| Compound | System | Method | Remark | Result |
|---|---|---|---|---|
| (100) face of bare copper | ordered monolayer of the phosphonic acid C12H11O3P (R-PO(OH)2 → RPO3H* + ½ H2, R = biphenyl-4-yl) | r²SCAN+rVV10 on rev-vdW-DF2 geometries | this kind of calculation missed its lab check; at one density or more, a proton has passed between the heads, so the equation gives their average form | grafting density σ with minimum energy per molecule (σ = 3.94, 4.51 or 5.26) 3.94 molecules/nm² |
| Cp-covered Pt(111) | 1.69 nm² cell | rev-vdW-DF2 | a forced packing, past saturation | work function Φ at 4.7 nm⁻² 3.96 eV; average QTAIM (Bader) charge per adsorbate at 4.7 nm⁻² -0.09 e |